Simulation summary

Al3GaSb3Bi [Pmm2], Si dopant on an Al site (Si_Al) (next to 1 Bi and 3 Sb), 1 in every 12 substituted by r2SCAN meta-GGA (remark: doubtful) → substitution energy 1.5 eV
AlGa3O6 [Cm], In dopant on a Ga site (In_Ga) (site 3 of 3), 1 in every 9 substituted by PBE+D3(BJ) (remark: doubtful: it includes the strain energy of another functional's geometry) → substitution energy 1.6 eV
W2MoReS8 [Pmm2], Nb substituting for W (site 1 of 2), 1 in 4 by DFT-LDA (remark: doubtful: it includes the strain energy of another functional's geometry) → substitution energy -2.3 eV
HfZrN2 [P-6m2], C substituting for N, 1 in 18 by DFT (PBE) → substitution energy 1.8 eV